Computed values

1. ilmenite-type sodium niobate in R-3, rhombohedral, (10-17) facet: r2SCAN meta-GGA γ_surf 0.6 J/m²
2. AlRhSi in P21/m, monoclinic, (011) facet: r2SCAN meta-GGA γ_surf 1.2 J/m²
3. zinc-blende indium arsenide in F-43m, cubic, (110) facet: r2SCAN meta-GGA γ_surf 0.6 J/m²; vs expt.: surface energy 0.43 J/m² (single crystal, (110) face, indentation)
4. AsGa8Sb7 in F-43m, cubic, (111) facet: r2SCAN+rVV10 γ_surf 0.8 J/m²
5. Mn2Si2Th in I4/mmm, tetragonal, (112) facet: r2SCAN meta-GGA γ_surf 1.6 J/m²
6. AgGaS3Zn in Cm, monoclinic, (010) facet: r2SCAN+rVV10 γ_surf 0.6 J/m²
7. Al2CTe in I-42d, tetragonal, (101) facet: r2SCAN meta-GGA γ_surf 1.0 J/m²
8. Rh2Sn2Ti in Pmmn, orthorhombic, (011) facet: r2SCAN meta-GGA γ_surf 1.2 J/m²
9. LaNi2O6Sb in P-1, triclinic, (11-2) facet: r2SCAN+U+rVV10 γ_surf 1.3 J/m²
10. GaSnSr in P63/mmc, hexagonal, (10-12) facet: r2SCAN meta-GGA γ_surf 0.8 J/m²
11. BiCsKSn in Pbcm, orthorhombic, (111) facet: r2SCAN+rVV10 γ_surf 0.3 J/m²
12. Fe2Ga3Mn in P4/mmm, tetragonal, (103) facet: r2SCAN meta-GGA γ_surf 1.1 J/m²
13. ZrAu2Cd in Fm-3m, (111) surface: r2SCAN meta-GGA γ_surf 1.2 J/m²
14. Ni8GeSi7 in P-1, (01-1) surface, no spin: r2SCAN meta-GGA γ_surf 1.8 J/m²
15. AgIn2Na2 in R-3m, rhombohedral, (10-11) facet: r2SCAN meta-GGA γ_surf 0.3 J/m²
16. In2OY4 in P21/m, monoclinic, (011) facet: r2SCAN meta-GGA γ_surf 1.0 J/m²